{"formula": "KOSbSr2", "sg": "P4/mmm", "xc": "PBEsol", "hole effective mass mh* harmonically averaged over directions [m₀]": 0.240, "shear modulus (VRH average) [GPa]": 33.53, "Young's modulus (Voigt–Reuss–Hill average) [GPa]": 80.82, "stiffness matrix element C11 [GPa]": 90.74, "stiffness matrix element C12 [GPa]": 34.92}
{"formula": "CaFO", "sg": "C2/m", "xc": "PBEsol", "remark": "doubtful", "hole effective mass mh* harmonically averaged over directions [m₀]": 7.606}
{"formula": "Ca2F2OSe2Zn2", "sg": "I4/mmm", "xc": "TASK", "remark": "doubtful", "hole effective mass mh* harmonically averaged over directions [m₀]": 1.200}
{"formula": "Ba2Zn2Sb2O", "sg": "P63/mmc", "xc": "r²SCAN", "hole effective mass mh* harmonically averaged over directions [m₀]": 0.139}
{"formula": "AgGaGeO4", "sg": "I-4", "xc": "PBEsol", "remark": "doubtful", "hole effective mass mh* harmonically averaged over directions [m₀]": 3.043}
{"formula": "SnGe7As8Se8", "sg": "P2", "xc": "r²SCAN+D3(BJ)", "remark": "doubtful", "hole effective mass mh* harmonically averaged over directions [m₀]": 0.743}
{"formula": "NaBTiO4", "sg": "I-4", "xc": "HSE06", "remark": "doubtful", "hole effective mass mh* harmonically averaged over directions [m₀]": 3.189}
{"formula": "MgGa2GeN4", "sg": "I-42m", "xc": "r²SCAN", "hole effective mass mh* harmonically averaged over directions [m₀]": 0.560, "shear modulus (VRH average) [GPa]": 101.0, "Young's modulus (Voigt–Reuss–Hill average) [GPa]": 255.9, "stiffness matrix element C11 [GPa]": 266.9, "stiffness matrix element C12 [GPa]": 133.3}